Calculated properties

Within harmonic transition-state theory on rev-vdW-DF2, HCOOH* → HCOO* + H* on Mo(110) precovered with 6.2 O/nm² (surface cell area 1.12 nm²) (remark: this method missed its lab check on clean surfaces' barriers; the layer rearranges into a higher form than its reference, and a lower one may exist; the barrier may be too high, as the path starts above the reactants' lowest state) is found to have a log10 of the forward rate constant in s⁻¹ (200 °C) of 10.1, a log10 of the forward rate constant in s⁻¹ (300 °C) of 10.9 and a log10 of the forward rate constant in s⁻¹ (400 °C) of 11.5.
the reaction Ru(C6H6)(chd)* → Ru(cyclo[CCHCHCHCHCH])(chd)* + H* on Ru(0001) precovered with 1.3 C6H6 per nm² (1.59 nm² cell, chd: 1,3-cyclohexadiene) was studied in harmonic transition-state theory on r2SCAN+rVV10//rev-vdW-DF2 (remark: the same calculation in rev-vdW-DF2 missed its lab check on clean surfaces' barriers; the barrier may be too high, as the path starts above the reactants' lowest state), where its log10 of the forward rate constant in s⁻¹ (200 °C) equals 7.0, its log10 of the forward rate constant in s⁻¹ (300 °C) equals 8.0, its log10 of the forward rate constant in s⁻¹ (400 °C) equals 8.8 and its log10 of the backward rate constant in s⁻¹ (300 °C, per site at unit coverages) equals -15.1.